1. NiAs-type CuSn: anisotropic Eliashberg theory in r²SCAN T_c (anisotropic Eliashberg, r2SCAN) 0.1 K [experimental value: CuSn (amorphous, metallic glass): superconducting temperature = 3.01 K]
2. Zr₈O₃N₂ [C2/m, No. 12]: anisotropic Eliashberg theory in r²SCAN T_c (anisotropic Eliashberg, r2SCAN) 0.0 K
3. KCuSn₂ [Cmcm, No. 63]: anisotropic Eliashberg theory in r²SCAN T_c (anisotropic Eliashberg, r2SCAN) 0.1 K
4. IrAl₃ [P6₃/mmc, No. 194]: anisotropic Eliashberg theory in r²SCAN T_c (anisotropic Eliashberg, r2SCAN) 3.4 K
5. La₂Pt₄Ga₃ [Cmce, No. 64]: anisotropic Eliashberg theory in r²SCAN T_c (anisotropic Eliashberg, r2SCAN) 5.5 K
6. Ta₂NbC₃ [Immm, No. 71]: anisotropic Eliashberg theory in r²SCAN T_c (anisotropic Eliashberg, r2SCAN) 10.9 K
7. Hf₄N₃ [R3̄m, No. 166]: anisotropic Eliashberg theory in r²SCAN T_c (anisotropic Eliashberg, r2SCAN) 3.4 K
8. ZrW₇ [P4/mmm, No. 123]: anisotropic Eliashberg theory in r²SCAN T_c (anisotropic Eliashberg, r2SCAN) 0.0 K